Q: What does PBEsol give for a neutral sulfur antisite on the gold site (S<sub>Au</sub>) in orthorhombic AuHS [Aem2, #39] (supercell size: 48 atoms) (remark: doubtful)?
A: The net magnetic moment of the simulation cell (spin only) is 0.233 μ_B and the maximum local spin moment is 0.100 μ_B.

Q: What does HSEsol give for a monoclinic NiPd<sub>2</sub>VGe<sub>2</sub>(100) slab [P2<sub>1</sub>/m, #11] (t<sub>film</sub> = 18.6 Å) (remark: doubtful: it includes the strain energy of another functional's geometry)?
A: The surface energy γ is 1.12 J m-2.

Q: What does r2SCAN give for a silicon-for-arsenic substitution (Si<sub>As</sub>) in tetragonal Pd<sub>5</sub>MnAs [P4/mmm, #123] (1-in-4 replacement)?
A: The ΔE<sub>sub</sub> is -0.64 eV.

Task: estimate the vdW-DF-cx result for an orthorhombic BaSrCdPBi(100) slab [Cmc2<sub>1</sub>, #36] (t<sub>film</sub> = 4.6 Å) (remark: doubtful: it includes the strain energy of another functional's geometry).
Answer: surface energy γ 0.82 J m-2

Experimentally, AlCuSe2 (I-42d) has a band gap of 2.65 eV (chalcopyrite, 110 K, direct).
Task: estimate the GW (G₀W₀@r2SCAN) result for chalcopyrite AlCuSe<sub>2</sub> [I-42d, #122].
Answer: calculated maximum bandgap in the neighbourhood of the Fermi energy 1.799 eV and calculated highest occupied to lowest unoccupied eigenvalue gap 1.799 eV

Task: estimate the HSE06 result for a phosphorus-for-selenium substitution (P<sub>Se</sub>) in triclinic CoSeBr [P-1, #2] (1-in-12 replacement).
Answer: calculated maximum bandgap in the neighbourhood of the Fermi energy 1.796 eV, calculated highest occupied to lowest unoccupied eigenvalue gap 1.796 eV, net magnetic moment of the simulation cell (spin only) 1 μ_B and maximum local spin moment 0.633 μ_B

Q: What does PBEsol give for rhombohedral Al<sub>2</sub>W<sub>3</sub>Ta<sub>3</sub> [R32, #155]?
A: The cell volume per atom is 16.1 Å³ per atom.

Q: What does LDA give for an orthorhombic SnGa<sub>2</sub>AuSr(100) slab [Imm2, #44] (t<sub>film</sub> = 6.5 Å)?
A: The E<sub>vac</sub> − E<sub>F</sub> is 3.82 eV.

Q: What does PBEsol give for tetragonal Ir<sub>2</sub>SrAs<sub>2</sub> [I4/mmm, #139]?
A: The electronic density of states near the Fermi level (within about 0.2 eV) is 0.409 states/eV per atom, the G<sub>Hill</sub> is 23.97 GPa, the VRH Young's modulus is 66.62 GPa, the C<sub>11</sub> is 205.8 GPa, the C<sub>12</sub> is 96.99 GPa and the C<sub>13</sub> is 63.98 GPa.

Q: What does LDA+U give for Fe substituting for Se (site 1 of 2) in β-SeO2 [Pmc21] (25% Fe)?
A: The net magnetic moment of the simulation cell (spin only) is 4 μ_B and the maximum local spin moment is 3.373 μ_B.

Task: estimate the HSE06 result for the (100) surface of LaRhNP [P4/nmm] (3.9 Å film).
Answer: calculated bandgap 0.38 eV

Q: What does HISS give for a triclinic NaSO<sub>4</sub>(001) slab [P-1, #2] (t<sub>film</sub> = 11.5 Å)?
A: The electron affinity (EA) is 1.45 eV.

Q: What does PBEsol give for a neutral Fr vacancy in FrLuO2 [P63/mmc] (32-atom cell) (remark: doubtful: the cell's symmetry or starting geometry may have kept it from a lower structure)?
A: The net magnetic moment of the simulation cell (spin only) is 0.025 μ_B and the maximum local spin moment is 0.001 μ_B.

Q: What does LDA give for monoclinic W<sub>3</sub>TaS<sub>5</sub>Se<sub>3</sub> [Pm, #6]?
A: The electronic density of states near the Fermi level (within about 0.4 eV) is 0.237 states/eV per atom.

Task: estimate the r2SCAN result for a tetragonal Ti<sub>5</sub>CN<sub>4</sub>(110) slab [I4/mmm, #139] (t<sub>film</sub> = 8.4 Å).
Answer: ⟨d<sub>NN</sub>⟩ 2.036 angstrom, film thickness (nucleus to nucleus) 6.576 angstrom and minimum distance between any two atoms 1.944 angstrom

Task: estimate the HSE03 result for a R-Nb<sub>2</sub>O<sub>5</sub>(010) slab (t<sub>film</sub> = 5.7 Å) (remark: doubtful: it includes the strain energy of another functional's geometry).
Answer: surface energy γ 0.68 J m-2

Task: estimate the PBEsol result for a monoclinic Pb<sub>2</sub>Tl<sub>2</sub>Se<sub>3</sub>(110) slab [C2/m, #12] (t<sub>film</sub> = 4.1 Å).
Answer: ionisation energy 4.65 eV

Task: estimate the MACE-MPA-0 (machine-learned potential) result for a tetragonal NbTaTi<sub>2</sub>N<sub>4</sub>(100) slab [I4/mmm, #139] (t<sub>film</sub> = 4.3 Å).
Answer: surface energy γ 1.31 J m-2

Task: estimate the mBEEF result for a neutral calcium antisite on the lanthanum site (Ca<sub>La</sub>) in tetragonal La<sub>6</sub>CaTe<sub>8</sub> [I4/mmm, #139] (supercell size: 30 atoms) (remark: doubtful).
Answer: electronic density of states near the Fermi level (within about 0.4 eV) 0.515 states/eV per atom

Task: estimate the r2SCAN+D3(BJ) result for a neutral sulfur vacancy (Vac<sub>S</sub>) (site 3 of 6) in trigonal VMo<sub>3</sub>S<sub>6</sub>Se<sub>2</sub> [P3m1, #156] (supercell size: 36 atoms).
Answer: mean outward NN displacement Δr around the defect 0.015 angstrom and maximum host-atom displacement 0.084 angstrom

Q: What does r2SCAN+SOC give for a tetragonal ZrMg(110) slab [P4/nmm, #129] (t<sub>film</sub> = 10.8 Å)?
A: The E<sub>vac</sub> − E<sub>F</sub> is 3.54 eV.

Q: What does r2SCAN+D3(BJ)-ATM give for a copper-for-magnesium substitution (Cu<sub>Mg</sub>) in tetragonal HgCd<sub>2</sub>MgS<sub>4</sub> [I-42m, #121] (1-in-4 replacement) (remark: doubtful)?
A: The net magnetic moment of the simulation cell (spin only) is 0.407 μ_B and the maximum local spin moment is 0.166 μ_B.

Q: What does optPBE-vdW give for a rhombohedral Al<sub>5</sub>CuCo(11-20) slab [R3m, #160] (t<sub>film</sub> = 4.2 Å) (remark: doubtful: it includes the strain energy of another functional's geometry)?
A: The surface energy γ is 1.23 J m-2.

Task: estimate the PBEsol+DMFT result for tetragonal Ga<sub>4</sub>CuCo<sub>5</sub> [P4/mmm, #123].
Answer: largest lasting magnetic moment of any d shell in the paramagnetic regime 0.361 μ_B, largest instantaneous d-electron local moment 1.433 μ_B and quasiparticle mass renormalisation 1.611

Q: What does LDA give for tetragonal IrMgGe [P4/nmm, #129]?
A: The electronic density of states near the Fermi level (within about 0.2 eV) is 0.412 states/eV per atom.

Q: What does HSE06 give for an orthorhombic Ti<sub>4</sub>MgN<sub>5</sub>(001) slab [Immm, #71] (t<sub>film</sub> = 22.4 Å)?
A: The electronic density of states near the Fermi level (within about 0.2 eV) is 0.254 states/eV per atom.

Q: What does vdW-DF-cx give for Sn substituting for Pb in AgPb2ClBr4 [C2/m] (1 in 6) (remark: doubtful: it includes the strain energy of another functional's geometry)?
A: The ΔE<sub>sub</sub> is 0.46 eV.

Task: estimate the HSE03 result for a neutral zirconium vacancy (V<sub>Zr</sub>) (next to 7 Cu) in orthorhombic Cu<sub>3</sub>CoZr<sub>4</sub> [Pmm2, #25] (supercell size: 32 atoms).
Answer: electronic density of states near the Fermi level (within about 0.4 eV) 0.780 states/eV per atom

Q: What does r2SCAN+D3(BJ)-ATM give for a zinc-for-gold substitution (Zn<sub>Au</sub>) in orthorhombic AuFr<sub>4</sub>Br<sub>3</sub> [Cmmm, #65] (1-in-4 replacement) (remark: doubtful: it includes the strain energy of another functional's geometry)?
A: The ΔE<sub>sub</sub> is 1.83 eV.

Task: estimate the optB88-vdW result for a beryllium-for-aluminum substitution (Be<sub>Al</sub>) (site 2 of 4) in tetragonal Al<sub>7</sub>P<sub>2</sub>As<sub>5</sub> [I-4m2, #119] (1-in-14 replacement).
Answer: calculated maximum bandgap in the neighbourhood of the Fermi energy 1.354 eV and calculated highest occupied to lowest unoccupied eigenvalue gap 0.000 eV

Task: estimate the PBEsol+DMFT result for tetragonal MoZrN [P4/nmm, #129].
Answer: largest lasting magnetic moment of any d shell in the paramagnetic regime 0.016 μ_B, largest instantaneous d-electron local moment 1.738 μ_B and quasiparticle mass renormalisation 1.076

Q: What does LDA give for a rhombohedral CsIBr<sub>2</sub>(10-10) slab [R-3m, #166] (t<sub>film</sub> = 14.8 Å) (remark: doubtful: it includes the strain energy of another functional's geometry)?
A: The surface energy γ is 0.15 J m-2.